Calculated properties

HSE06+D3 predicts that Br3I (P-1) (at 3 GPa) has a maximum distance from I to its first-shell neighbors of 2.892 Å and a dilatation ΔV/V of -21.77 %.